Computed values

Co(tmeda)Cl2 adsorbed on Co(0001), tmeda: tetramethylethylenediamine
functional: rev-vdW-DF2
remark: a bond is so stretched that an adsorbate may be little more than its pieces; some starts fell apart, so it may be short-lived
shortest bond between an Co atom of the adsorbate and an Co atom of the surface: 2.33 angstrom
minimum bond length from adsorbed-species chlorine to surface cobalt: 2.33 angstrom
longest Co–N bond in the adsorbed species: 2.20 angstrom
length of the C–N bond in the adsorbed state: 1.48 angstrom
internal C-C bond length of the adsorbate: 1.52 angstrom